PBE+D3(BJ) gives InAuP2O6 (space group C2, no. 5) (remark: doubtful) a hole mass (harmonic mean over directions) of 1.651 m_e.
WC predicts that Cs3Cl2Br (space group Immm) (remark: doubtful) has a hole mass (harmonic mean over directions) of 1.614 m_e.
PBEsol gives Ba2PbTiO6 (space group Pmm2) (-1.2% uniaxial strain along [100]) (remark: doubtful) a hole mass (harmonic mean over directions) of 2.151 m_e.
PBE gives ordered In0.8Al0.2P (space group R3m, no. 160) a hole mass (harmonic mean over directions) of 0.163 m_e.